DFT results

r2SCAN predicts that the Cl-N pair (Cl off-centre on a vacant Ru site and interstitial N) in Ru (P63/mmc) (96-site supercell, 4.41 Å apart, sharing 1 host neighbour, Cl beside 4 Ru, N beside 5 Ru) has a shortest N-Ru distance of 1.85 Å.